LAK on r2SCAN geometries predicts that a Zn atom (bonded to 4 O at 1.91 to 2.03 Å) in amorphous InGaZnO$_{4}$ (defect-free, melt-quenched sample 3) (remark: such values missed their lab check; a learned potential made the glass) has a C_Q (e²qQ/h) of ⁶⁷Zn of 17.4 MHz.

LAK on r2SCAN geometries gives a Zn atom (bonded to 4 O at 1.98 to 2.09 Å) in amorphous phase of In-Ga-Zn-O with 1:3:6 cation stoichiometry (defect-free, melt-quenched sample 2) (remark: such values missed their lab check; a learned potential made the glass) a C_Q (e²qQ/h) of ⁶⁷Zn of 28.5 MHz.

LAK on r2SCAN geometries predicts that a Zn atom (bonded to 4 O; 2.76 Å from the defect) at an O vacancy (charge 0; the missing O was bonded to 1 In, 1 Ga and 2 Zn; nearest metals Ga at 1.5 Å, In at 2.0 Å, Zn at 2.1 Å, Zn at 2.8 Å and Zn at 2.9 Å) in amorphous phase of In-Ga-Zn-O with 5:1:6 cation stoichiometry (remark: such values missed their lab check; a learned potential made the glass; the sign means little, as η is near 1) has a C_Q (e²qQ/h) of ⁶⁷Zn of 23.4 MHz.

LAK on r2SCAN geometries gives a Zn atom (bonded to 4 O at 1.91 to 2.21 Å) in amorphous phase of In-Ga-Zn-O with 2:1:1 cation stoichiometry (defect-free, melt-quenched sample 5) (remark: such values missed their lab check; a learned potential made the glass) a C_Q (e²qQ/h) of ⁶⁷Zn of 30.7 MHz.

DFT-r2SCAN gives a Zn atom (bonded to 4 O; 2.45 Å from the defect) at interstitial H (charge +1; as a hydroxyl; nearest metals Zn at 2.4 Å, Zn at 2.6 Å, Zn at 2.6 Å, Zn at 2.6 Å and Zn at 2.7 Å) in a-Ga-Zn-O (cation ratio Ga:Zn = 1:5) (remark: such values missed their lab check; a learned potential made the glass) a C_Q (e²qQ/h) of ⁶⁷Zn of -11.4 MHz and an EFG asymmetry parameter η of 0.59.

DFT-r2SCAN gives a Zn atom (bonded to 4 O; 3.07 Å from the defect) at an O vacancy holding one H (charge +1; as H on metal; the missing O was bonded to 1 In and 3 Zn; nearest metals Zn at 1.9 Å, Zn at 2.0 Å, In at 2.4 Å, Zn at 2.8 Å and Zn at 3.1 Å) in a-In-Zn-O (cation ratio In:Zn = 1:5) (remark: such values missed their lab check; a learned potential made the glass) a C_Q (e²qQ/h) of ⁶⁷Zn of 19.3 MHz and an EFG asymmetry parameter η of 0.42.

LAK on r2SCAN geometries gives a Zn atom (bonded to 4 O at 1.97 to 2.01 Å) in amorphous phase of In-Ga-Zn-O with 5:1:3 cation stoichiometry (defect-free, melt-quenched sample 2) (remark: such values missed their lab check; a learned potential made the glass) a C_Q (e²qQ/h) of ⁶⁷Zn of 20.4 MHz.

DFT-r2SCAN gives a Zn atom (bonded to 4 O at 1.95 to 2.04 Å) in amorphous phase of In-Ga-Zn-O with 1:1:2 cation stoichiometry (defect-free, melt-quenched sample 4) (remark: such values missed their lab check; a learned potential made the glass) a C_Q (e²qQ/h) of ⁶⁷Zn of 17.4 MHz and an EFG asymmetry parameter η of 0.56.

HSE06 on r2SCAN geometries gives a Zn atom (neighbours O at 1.85, 1.90 and 2.04 Å; nearest metal Ga at 3.15 Å; 1.81 Å from the defect) at an O vacancy (charge +2; the missing O was bonded to 2 In, 1 Ga and 1 Zn; nearest metals Zn at 1.8 Å, Ga at 2.5 Å, In at 2.6 Å, In at 2.7 Å and Zn at 3.5 Å) in amorphous In-Ga-Zn oxide (In:Ga:Zn = 4:2:3) (remark: such values missed their lab check; a learned potential made the glass; the structure isn't a minimum in HSE06) a C_Q (e²qQ/h) of ⁶⁷Zn of 49.6 MHz and an EFG asymmetry parameter η of 0.83.

LAK on r2SCAN geometries predicts that a Zn atom (bonded to 4 O; 2.57 Å from the defect) at interstitial H (charge -1; as H on metal; nearest metals Zn at 1.6 Å, Zn at 1.6 Å, Zn at 2.6 Å, Zn at 2.8 Å and Zn at 3.5 Å) in a-Ga-Zn-O (cation ratio Ga:Zn = 1:2) (remark: such values missed their lab check; a learned potential made the glass; usually not the lowest form at this charge; includes a lasting rearrangement of the glass) has a C_Q (e²qQ/h) of ⁶⁷Zn of 23.4 MHz.